DFT results

Task: estimate the r2SCAN ΔSCF on r2SCAN+rVV10 geometries result for a surface N atom (bonded to 2 H and Ga, and to Ga of the adsorbate; donating an H bond to N; level with the adsorbate-free surface's top heavy atom) beside the adsorbed product of the step N-H* + GaMe3 → N-GaMe2* + CH4 on GaN(10$\bar{1}$0) with one NH$_{2}$ adsorbed at each top-layer Ga site and one H at each top-layer N site (surface coverage 1.01 nm⁻²) (remark: its lab check passed, but had no case like this; the product may have lower forms).
Answer: N 1s core-level binding energy (CLBE, from the surface's pre-adsorption vacuum level, aligned to one measured peak) 402.76 eV, N 1s core-level shift with respect to the substrate line 1.69 eV, initial-state contribution to the substrate-referenced nitrogen 1s binding-energy shift 0.48 eV and core-hole screening contribution to the N 1s BE shift relative to the substrate signal 1.21 eV

Task: estimate the HSE06 ΔSCF on r2SCAN+rVV10 geometries result for a surface N atom (bonded to 2 H and Al, and to Si of the adsorbate; donating an H bond to N; 0.2 Å above the adsorbate-free surface's top heavy atom; one of 2 alike) beside intact adsorbed SiH2Cl2 on AlN(10$\bar{1}$0) with one NH$_{2}$ adsorbed at each top-layer Al site and one H at each top-layer N site (surface coverage 1.08 nm⁻²) (remark: its lab check passed, but had no case like this; partly dissociated, with a bond stretched by over 18%).
Answer: N 1s core-level binding energy (CLBE, from the surface's pre-adsorption vacuum level, aligned to one measured peak) 403.04 eV and N 1s core-level shift with respect to the substrate line 2.10 eV

Task: estimate the PBEsol ΔSCF on r2SCAN+rVV10 geometries result for an N atom (in N2, which has no bond to the surface; bonded to N; one of 2 alike) of reacted N2O (split into N2 (with no bond to the surface) and O (on Si)) on (2×1)-reconstructed Si(100) surface with one Si–NH$_{2}$ and one Si–H per dimer, all Si–NH$_{2}$ on the same side of the row (surface coverage 0.85 nm⁻²) (remark: other products may be lower; less sure, as electrons probably drifted into a level that the hole pulls down; a charge-transfer final state, so the main line may lie higher).
Answer: N 1s core-level binding energy (CLBE, from the surface's pre-adsorption vacuum level, aligned to one measured peak) 405.37 eV

Task: estimate the PBEsol ΔSCF on r2SCAN+rVV10 geometries result for an N atom (bonded to 2 C, and to Al of the surface; one of 2 alike) of intact adsorbed Sn(NMe2)4 on clean (111) surface of aluminum (surface coverage 0.91 nm⁻²) (remark: its lab check passed, but had no case like this; partly dissociated, with a bond stretched by over 18%; at best metastable, as a reacted form is lower).
Answer: N 1s core-level binding energy relative to E$_{F}$ (calibrated against one experimental peak) 398.16 eV

Q: What does PBEsol ΔSCF on r2SCAN+rVV10 geometries give for an N atom (in C8H25HfN4; bonded to H, 2 C and Hf) of reacted Hf(NMe2)4 (turned into C8H26HfN4O (with H2O from the slab, on Ge and O)) on Ge(100)-(2×1), with one OH and one H on each dimer, and every OH on the same side of the row (coverage 0.78 per nm²) (remark: its lab check passed, but had no case like this; other products may be lower)?
A: The N 1s core-level binding energy (CLBE, from the surface's pre-adsorption vacuum level, aligned to one measured peak) is 404.64 eV.

Q: What does PBEsol ΔSCF on r2SCAN+rVV10 geometries give for an N atom (in C2H6N; bonded to 2 C, and to Si of the surface) of reacted HfCp(NMe2)3 (split into C9H17HfN2 (on Ge) and C2H6N (on Si)) on adsorbate-free (100) surface of Si$_{0.5}$Ge$_{0.5}$ with p(2×2)-ordered tilted dimers (surface coverage 0.82 nm⁻²) (remark: its lab check passed, but had no case like this; one random arrangement of the alloy; other products may be lower)?
A: The N 1s core-level binding energy (CLBE, from the surface's pre-adsorption vacuum level, aligned to one measured peak) is 403.15 eV.

Task: estimate the PBEsol ΔSCF on r2SCAN+rVV10 geometries result for an N atom (in C8H26N4Zr; bonded to 2 C and Zr; one of 2 alike) of reacted Zr(NMe2)4 (turned into C8H26N4Zr (with H2 from the slab, on O)) on hydroxylated anatase TiO$_{2}$(001) surface (4.7 terminal OH/nm²) (surface coverage 0.78 nm⁻²) (remark: its lab check passed, but had no case like this; the real surface's full reconstruction is left out; other products may be lower).
Answer: N 1s core-level binding energy (CLBE, from the surface's pre-adsorption vacuum level, aligned to one measured peak) 403.28 eV

Task: estimate the HSE06 ΔSCF on r2SCAN+rVV10 geometries result for an N atom (in C8H24N4Ta; bonded to 2 C and Ta, and to Zr of the surface; one of 2 alike) of the adsorbed product of the step O-H* + Ta(NMe2)5 → O-Ta(NMe2)4* + HNMe2 on monoclinic ZrO$_{2}$(001) hydroxylated to 7.5 bridged OH groups/nm² (surface coverage 0.93 nm⁻²) (remark: its lab check passed, but had no case like this; the product may have lower forms).
Answer: N 1s core-level binding energy (CLBE, from the surface's pre-adsorption vacuum level, aligned to one measured peak) 402.72 eV

Q: What does PBEsol ΔSCF on r2SCAN+rVV10 geometries give for a surface N atom (bonded to H and Si, and to Al of the adsorbate; 0.1 Å below the adsorbate-free surface's top heavy atom) beside the adsorbed product of the step N-H* + AlMe2(OiPr) → N-AlMe(OiPr)* + CH4 on (101) surface of α-cristobalite SiO$_{2}$ with NH$_{2}$ at a coverage of 4.9 nm⁻² (surface coverage 0.61 nm⁻²) (remark: its lab check passed, but had no case like this; one of several forms of this termination; the surface is metastable, as it has a lower form; the product may have lower forms)?
A: The N 1s core-level binding energy (CLBE, from the surface's pre-adsorption vacuum level, aligned to one measured peak) is 401.66 eV.

Q: What does r2SCAN ΔSCF on r2SCAN+rVV10 geometries give for an N atom (in H3N2; bonded to 2 H and N, and to Cu of the surface) of the adsorbed product of the step N2H4 → NHNH2* + H* (N2H4 dissociates at a bond to H) on bare Cu(100) (coverage 0.99 per nm²) (remark: the product may have lower forms)?
A: The N 1s core-level binding energy relative to E$_{F}$ (calibrated against one experimental peak) is 400.36 eV.

Q: What does RPBE ΔSCF on r2SCAN+rVV10 geometries give for an N atom (bonded to 2 C and Si) of intact adsorbed SiH3(NEt2) on (111) surface of iridium with 25% of its fcc hollows occupied by oxygen in a 2×2 superstructure (surface coverage 0.98 nm⁻²) (remark: its lab check passed, but had no case like this; at best metastable, as a reacted form is lower)?
A: The N 1s core-level binding energy relative to E$_{F}$ (calibrated against one experimental peak) is 398.23 eV.

Task: estimate the RPBE ΔSCF on r2SCAN+rVV10 geometries result for an N atom (in C12H33HfN4, which has no bond to the surface; bonded to H, 2 C and Hf) of reacted Hf(NEtMe)4 (turned into C12H33HfN4 (with H from the slab, with no bond to the surface)) on Ru(0001) surface with a monolayer of hydrogen adsorbed at fcc hollow sites (surface coverage 0.63 nm⁻²) (remark: its lab check passed, but had no case like this; other products may be lower; the hole is probably overscreened in this small cell).
Answer: N 1s core-level binding energy relative to E$_{F}$ (calibrated against one experimental peak) 400.54 eV